DFT results

[r²SCAN+U] MoHfPaO6 [P-31c, No. 163]: Neel temperature = 3.3 K, mean field temperature = 9.9 K, Curie Weiss temperature = -3.4 K, magnon bandwidth = 2.0 meV, fastest magnon speed = 0.75 km/s, slowest magnon speed = 0.22 km/s
[r2SCAN] Cu6GeMoS8 [P63mc, No. 186]: gap slope with pressure = -12.9 meV/GPa, computed gap slope with log volume = 0.86 eV, hydrostatic bulk modulus = 66.6 GPa
[HSE06] cadmium diarsenide [Pna21, No. 33]: computed least direct gap = 1.65 eV, computed band gap with spin-orbit coupling = 1.65 eV [experimental value: CdAs2 (tetragonal, I4122): band gap 1.0 eV]
[r²SCAN+rVV10] C14H12CdN6O6 [P21/c, No. 14]: distance to the next valence band = 0.00 eV
[r²SCAN+U] CoSnF4 [P-1]: magnetic moment = 0.00 μB/atom
[r2SCAN] Ni3MoTe4 [P-43m]: shear modulus = 20.1 GPa, Young's modulus = 52.5 GPa, Poisson ratio = 0.31, density = 6.86 g/cm³, hydrostatic bulk modulus = 45.6 GPa, universal anisotropy index = 0.03
[r²SCAN+rVV10] NiSrBa3 [Cc, No. 9]: volume = 49.5 Å³/atom
[r2SCAN] SrNiPaS3 [Cmcm]: electron effective mass = 2.30 m_e